First-principles data

Compound & Symmetry & Case & Functional & Remark & Result \\
\hline
MgO & Fm-3m & Fe on Mg's site & r2SCAN meta-GGA & this charge state isn't settled & Bader charge on Fe for defect charge state q = +2 1.90 e \\
zinc-blende InAs & F-43m, cubic & Fe_{i} defect & r²SCAN+rVV10 & - & Bader charge on Fe for defect charge state q = +2 0.73 e; Bader charge on Fe for defect charge state q = +1 0.53 e \\
Fe substitutional at the W site of freestanding single-layer 2H-WS2 & - & - & HSE06 hybrid DFT & such sites, shapes and spins missed their lab check & QB(Fe) at q = -1 1.16 e; total spin moment, charge state -2 4 μ_B; shortest Fe–S bond length, charge state -2 2.43 Å; QB(Fe) at q = -2 1.20 e \\
Si2ON2 & Cmc21, orthorhombic & Fe_{Si} defect & r2SCAN meta-GGA & this charge state isn't settled & Bader charge on Fe for defect charge state q = +1 1.61 e \\
t-HfO2 & - & Fe_{i} defect & r2SCAN meta-GGA & - & Bader charge on Fe for defect charge state q = +6 1.72 e; Bader charge on Fe for defect charge state q = +4 1.71 e; Bader charge on Fe for defect charge state q = +3 1.47 e; Bader charge on Fe for defect charge state q = +2 1.17 e; Bader charge on Fe for defect charge state q = +1 0.92 e; Bader charge on Fe for defect charge state q = 0 0.61 e \\
ZnInGaO4 & R3m, rhombohedral & Fe_{i} defect & r2SCAN meta-GGA & - & Bader charge on Fe for defect charge state q = +2 1.31 e; Bader charge on Fe for defect charge state q = +1 0.99 e \\
alpha-Si3N4 & - & Fe_{Si} defect, Wyckoff 6c, CN = 4 (N), d_avg = 1.74 Å & r2SCAN meta-GGA & this charge state isn't settled & Bader charge on Fe for defect charge state q = +1 1.62 e \\
h-BN & P63/mmc, hexagonal & Fe_{i} defect & r²SCAN+rVV10 & this charge state isn't settled & Bader charge on Fe for defect charge state q = +2 1.29 e; Bader charge on Fe for defect charge state q = -1 0.35 e \\